First-principles data

Task: estimate the r²SCAN on HSE06 geometries result for vanadium on a lattice site in c-Si (charge state -1, S = 1, approximately Td symmetry).
Answer: integrated spin density summed over all Si sites -0.05 electrons and integrated spin density summed over all V sites 2.06 electrons